Compound, System, Theory, Remark, Rigid-band Fermi level above the CBM of the pristine host at the same electron density [eV], Fermi-level density of states N(EF) for the same number of electrons in rigid host bands [per eV per cm³]
"heavily sulfur-doped GaN (P63mc, 2.78% of the nitrogen replaced, 1.2×10²¹ dopant atoms/cm³)", "periodic array of neutral dopants, at the undoped r2SCAN lattice, no spin-orbit coupling", HSE06 on r²SCAN geometries, not checked against measurements, 1.329, 2e+21